## amorphous Al₂O₃ film between (0001)-oriented ruthenium electrodes, Al atom (bonded to 4 O at 1.74 to 1.77 Å; 4.4 Å into the amorphous Al2O3 from the electrode's outer plane) in a stack
PBEsol ΔSCF on r2SCAN geometries results
remark: atoms' shifts narrowly missed their lab check; one small model of the interface; the stack has a lower, rebuilt form; the oxide's binding energies are probably too high
Al 2p BE (vs. E_F, calibrated to one measured line): 75.07 eV

## monoclinic HfO2(001) between Ti3AlC(001) electrodes, Al atom (bonded to 8 Ti at 2.66 to 2.78 Å and 1 La at 3.31 Å; bonded to the added La; 0.4 Å into the electrode from the electrode's outer plane) at La on Hf's site (2.8 Å into the monoclinic HfO2(001) from the electrode's outer plane) in a stack
PBEsol ΔSCF on r2SCAN geometries results
remark: atoms' shifts narrowly missed their lab check; one small model of the interface; the stack's own moments are left out
Al 2p BE (vs. E_F, calibrated to one measured line): 71.79 eV

## non-crystalline Al₂O₃ layer over a non-crystalline InGa₃Zn₂O₈ underlayer, mean line of the regular Al atoms inside the amorphous Al2O3 in a stack
PBEsol ΔSCF on HSE06 geometries results
remark: one small model of the interface
Al 2p photoelectron binding energy E_b (from the a-InGa₃Zn₂O₈ valence-band top, scale anchored to one experimental line): 72.80 eV

## amorphous Al₂O₃ film between (110)-oriented tungsten electrodes, Al atom (bonded to 4 O at 1.77 to 1.85 Å; 3.6 Å into the amorphous Al2O3 from the electrode's outer plane) in a stack
PBEsol ΔSCF on r2SCAN geometries results
remark: atoms' shifts narrowly missed their lab check; one small model of the interface; the stack has a lower, rebuilt form; the oxide's binding energies are probably too high
Al 2p BE (vs. E_F, calibrated to one measured line): 75.65 eV

## amorphous Al2O3 between TiN(001) electrodes with 5.2 more O per nm², mean line of the regular Al atoms 3 to 5.5 Å from the metal in the amorphous Al2O3 in a stack
LAK ΔSCF on r2SCAN geometries results
remark: one small model of the interface; the stack has a lower, rebuilt form; the oxide's binding energies are probably too high
Al 2p BE (vs. E_F, calibrated to one measured line): 74.45 eV

## amorphous Al2O3 on amorphous In3GaZn2O8, mean line of the regular Al atoms inside the amorphous Al2O3 in a stack
HSE06 ΔSCF results
remark: one small model of the interface
Al 2p photoelectron binding energy E_b (from the a-In₃GaZn₂O₈ valence-band top, scale anchored to one experimental line): 72.19 eV

## Al₂O₃ film on the As-terminated GaAs(001) substrate, mean line of the regular Al atoms inside the amorphous Al2O3 in a stack
HSE06 ΔSCF results
remark: one small model of the interface
Al 2p XPS binding energy from the valence-band edge of GaAs, calibrated with one measured peak: 75.70 eV

## Al₂O₃/Ge(001), mean line of the regular Al atoms inside the amorphous Al2O3 in a stack
r2SCAN ΔSCF on HSE06 geometries results
remark: one small model of the interface
Al 2p core-level binding energy referenced to the Ge VBM, calibrated against one measured line: 74.43 eV

## HfO₂/SiO₂/Si(001) stack with Al doping in the dielectric, Al atom (bonded to 4 O at 1.73 to 1.82 Å; 0.9 Å into the amorphous HfO2 from the SiO2/HfO2 interface nearest the channel's lower face) in a stack
HSE06 ΔSCF results
remark: atoms' shifts narrowly missed their lab check; one small model of the interface
Al 2p core-level binding energy referenced to the Si VBM, calibrated against one measured line: 75.70 eV

## Al₂O₃ film on the Al₀.₂₅Ga₀.₇₅N(0001) substrate, mean line of the regular Al atoms inside the amorphous Al2O3 in a stack
r2SCAN ΔSCF on HSE06 geometries results
remark: one small model of the interface; the glass has partly ordered; includes this model's interface dipole
Al 2p XPS binding energy from the valence-band edge of Al₀.₂₅Ga₀.₇₅N, calibrated with one measured peak: 73.29 eV

## m-HfO₂(010) between two W(110) contacts (5.6 extra O/nm²), added Al atom (bonded to 6 O at 1.89 to 2.00 Å; 3.0 Å into the monoclinic HfO2(010) from the electrode's outer plane) at Al on Hf's site (3.0 Å into the monoclinic HfO2(010) from the electrode's outer plane) in a stack
LAK ΔSCF on r2SCAN geometries results
remark: atoms' shifts narrowly missed their lab check; one small model of the interface; the oxide's binding energies are probably too high
Al 2p BE (vs. E_F, calibrated to one measured line): 75.25 eV

## ZnO(112̄0) with an amorphous Al₂O₃ overlayer, mean line of the regular Al atoms inside the amorphous Al2O3 in a stack
HSE06 ΔSCF results
remark: one small model of the interface
Al 2p XPS binding energy from the valence-band edge of ZnO, calibrated with one measured peak: 72.23 eV

## SiO₂ on polar-face Al₀.₂₅Ga₀.₇₅N, mean line of the regular Al atoms inside the Al0.25Ga0.75N in a stack
HSE06 ΔSCF results
remark: one small model of the interface
Al 2p XPS binding energy from the valence-band edge of Al₀.₂₅Ga₀.₇₅N, calibrated with one measured peak: 71.51 eV

## a-Al₂O₃ between two TaN(001) contacts (4.8 extra O/nm²), added Al atom (bonded to 1 O at 1.76 Å and 3 N at 1.83 to 2.00 Å; 0.3 Å outside the electrode's outer plane) at Al on Ta's site (0.3 Å outside the electrode's outer plane) in a stack
PBEsol ΔSCF on r2SCAN geometries results
remark: atoms' shifts narrowly missed their lab check; one small model of the interface; the stack has a lower, rebuilt form; the oxide's binding energies are probably too high
Al 2p BE (vs. E_F, calibrated to one measured line): 74.34 eV

## amorphous Al2O3 between Pt(111) electrodes, Al atom (bonded to 6 O at 1.79 to 2.27 Å; 3.9 Å into the amorphous Al2O3 from the electrode's outer plane) in a stack
LAK ΔSCF on r2SCAN geometries results
remark: atoms' shifts narrowly missed their lab check; one small model of the interface; the oxide's binding energies are probably too high
Al 2p BE (vs. E_F, calibrated to one measured line): 74.03 eV

## non-crystalline Al₂O₃ on top of a single MoS₂ monolayer, mean line of the regular Al atoms inside the amorphous Al2O3 in a stack
r2SCAN ΔSCF on HSE06+D3(BJ) geometries results
remark: one small model of the interface
core-level Al 2p binding energy (from the valence band maximum of monolayer MoS2, calibrated to one measured line): 73.14 eV